Calculated properties

Task: estimate the PBE result for Ta$_{3}$Mn$_{3}$Sb$_{2}$ [Pmm2].
Answer: net magnetic moment μ 0.7 μ_B/atom

Q: What does PBEsol give for the (11-20) surface of MnNiTe2 [R-3m] (7.6 Å film)?
A: The net magnetic moment μ is 0.9 μ_B/atom.

Q: What does PBE+U give for VOCl (vanadium(III) oxychloride) [Pmmn]?
A: The net magnetic moment μ is 0.7 μ_B/atom.

Q: What does PBEsol give for a MgNiO$_{2}$(11-20) slab [R-3m] (4.5 Å film)?
A: The net magnetic moment μ is 0.3 μ_B/atom.

Q: What does PBE+D3(BJ) give for a two-dimensional (2D) nanosheet of NiGa$_{2}$S$_{4}$ (nickel gallium sulfide) [P-3m1] (1 layer) (remark: not the ground state)?
A: The net magnetic moment μ is 0.3 μ_B/atom.

Q: What does PBE give for the (100) surface of cementite (Fe3C) [Pnma] (10.0 Å film)?
A: The net magnetic moment μ is 1.5 μ_B/atom.

Task: estimate the vdW-DF-C09 result for a LaCoSi(100) slab [P4/nmm] (8.1 Å film).
Answer: net magnetic moment μ 0.0 μ_B/atom

Task: estimate the PBE result for the (100) surface of LiFeAs [P4/nmm] (3.8 Å film).
Answer: net magnetic moment μ 0.8 μ_B/atom

Q: What does HSE06 give for the (100) surface of TiCrO4 [Pmn21] (8.7 Å film)?
A: The net magnetic moment μ is 0.3 μ_B/atom.

Q: What does PBEsol give for NiCu [C2/m]?
A: The net magnetic moment μ is 0.1 μ_B/atom.

Q: What does PBEsol give for a Fe$_{2}$PtPd(110) slab [Pmmm] (4.3 Å film)?
A: The net magnetic moment μ is 1.7 μ_B/atom.

Q: What does PBE give for Zr3V [Fm-3m]?
A: The net magnetic moment μ is 0.4 μ_B/atom.

Task: estimate the LDA result for a sheet of CaNiPI [R3m] (2 layers).
Answer: net magnetic moment μ 0.0 μ_B/atom

Q: What does PBEsol give for a (10-10)-oriented surface of MnBi (manganese bismuth) [P6$_{3}$/mmc] (11.0 Å film)?
A: The net magnetic moment μ is 1.7 μ_B/atom.

Q: What does TPSS give for a two-dimensional (2D) nanosheet of CoCl$_{2}$ (cobalt chloride) [P-3m1] (2 layers)?
A: The net magnetic moment μ is 1.0 μ_B/atom.

Q: What does AM05 give for TiFe$_{3}$Co$_{2}$ [Cmmm] (remark: doubtful)?
A: The net magnetic moment μ is 1.5 μ_B/atom.

Q: What does r2SCAN give for a (100) thin film of CoFe (about 8 Å thick)?
A: The net magnetic moment μ is 2.4 μ_B/atom.

Q: What does rev-vdW-DF2 give for Mn$_{2}$P$_{2}$As$_{3}$Cl$_{3}$ [P31m]?
A: The net magnetic moment μ is 0.9 μ_B/atom.

Task: estimate the WC result for a Mn$_{3}$Ge(111) slab [Pm-3m] (4.1 Å film).
Answer: net magnetic moment μ 0.7 μ_B/atom

Task: estimate the revPBE result for CoRhAl [P3m1].
Answer: net magnetic moment μ 0.4 μ_B/atom

Q: What does LDA give for a (10-10) thin film of VP (vanadium phosphide) (about 8 Å thick, with As for the outermost P) (remark: doubtful)?
A: The net magnetic moment μ is 0.0 μ_B/atom.

Task: estimate the LDA result for a RhCo(10-10) slab [R-3m] (6.0 Å film).
Answer: net magnetic moment μ 1.1 μ_B/atom

Q: What does PBE give for a B20 manganese monosilicide(001) slab (4.5 Å film)?
A: The net magnetic moment μ is 1.1 μ_B/atom.

Q: What does PBEsol give for TiTaO4 [P21/c]?
A: The net magnetic moment μ is 0.1 μ_B/atom.